compound, space group, theory, result
LaYGeSe, #160, PBEsol, "resistivity times mean free path, ρλ (mean over directions) 53.27 10⁻¹⁶ Ω m²; resistivity times mean free path, ρλ (in the basal plane) 45.29 10⁻¹⁶ Ω m²; resistivity times mean free path, ρλ (along c) 82.27 10⁻¹⁶ Ω m²; Poisson's ratio (Hill average) 0.274; longitudinal speed of sound in a polycrystal 4.402 km/s; transverse speed of sound in a polycrystal 2.454 km/s"
Au2NiSn, #123, PBEsol, "resistivity times mean free path, ρλ (mean over directions) 9.260 10⁻¹⁶ Ω m²; resistivity times mean free path, ρλ (in the basal plane) 9.428 10⁻¹⁶ Ω m²; resistivity times mean free path, ρλ (along c) 8.939 10⁻¹⁶ Ω m²; Poisson's ratio (Hill average) 0.421; longitudinal speed of sound in a polycrystal 3.553 km/s; transverse speed of sound in a polycrystal 1.311 km/s"
Sc2GeTe, R-3m, PBEsol, "resistivity times mean free path, ρλ (mean over directions) 38.60 10⁻¹⁶ Ω m²; resistivity times mean free path, ρλ (in the basal plane) 37.12 10⁻¹⁶ Ω m²; resistivity times mean free path, ρλ (along c) 41.97 10⁻¹⁶ Ω m²; Poisson's ratio (Hill average) 0.262; longitudinal speed of sound in a polycrystal 4.913 km/s; transverse speed of sound in a polycrystal 2.791 km/s"
Ti3PdAg2, #123, r2SCAN, "resistivity times mean free path, ρλ (mean over directions) 10.36 10⁻¹⁶ Ω m²; resistivity times mean free path, ρλ (in the basal plane) 9.573 10⁻¹⁶ Ω m²; resistivity times mean free path, ρλ (along c) 12.41 10⁻¹⁶ Ω m²"